First-principles data

[r2SCAN+rVV10] C11H13NO (space group No. 4): magnitude of the N quadrupole coupling constant = 3.36 MHz, highest nuclear quadrupole resonance frequency of nitrogen = 2.62 MHz
[r2SCAN] Mn2O2Se (space group No. 139): magnitude of the O quadrupole coupling constant = 2.86 MHz, highest nuclear quadrupole resonance frequency of oxygen = 0.858 MHz, Vzz at the Se nucleus = -34.2 ×10²¹ V/m², (Vxx − Vyy)/Vzz at the Se site = 0.02
[r2SCAN] SrMg2In9 (space group P4/mmm): magnitude of the Mg quadrupole coupling constant = 0.386 MHz, highest nuclear quadrupole resonance frequency of magnesium = 0.116 MHz
[r2SCAN+rVV10] C13H12ClNO (space group No. 4): magnitude of the N quadrupole coupling constant = 1.53 MHz, highest nuclear quadrupole resonance frequency of nitrogen = 1.52 MHz, Vzz at the Cl nucleus = 3.39 ×10²¹ V/m², (Vxx − Vyy)/Vzz at the Cl site = 0.66, magnitude of the Cl quadrupole coupling constant = 6.69 MHz, highest nuclear quadrupole resonance frequency of chlorine = 3.58 MHz
[r2SCAN] IrInGa (space group P-62m): magnitude of the Ga quadrupole coupling constant = 17.7 MHz, highest nuclear quadrupole resonance frequency of gallium = 8.86 MHz
[r2SCAN] Bi2O5Ti (space group No. 36): magnitude of the Ti quadrupole coupling constant = 22.3 MHz, highest nuclear quadrupole resonance frequency of titanium = 4.60 MHz
[r2SCAN] tetragonal SrZrO3 (space group I4/mcm): magnitude of the Zr quadrupole coupling constant = 0.420 MHz, highest nuclear quadrupole resonance frequency of zirconium = 0.126 MHz
[r2SCAN] BaRh5Sb2 (space group No. 71): magnitude of the Sb quadrupole coupling constant = 159 MHz, highest nuclear quadrupole resonance frequency of antimony = 47.7 MHz